First-principles data

HfV4C3 (space group P6_3/mmc), +1% [0001] uniaxial strain by DFT (PBEsol) → calculated Eg 0.00 eV
Ge2Si3 (space group R-3m) by DFT (PBE) → calculated Eg 0.36 eV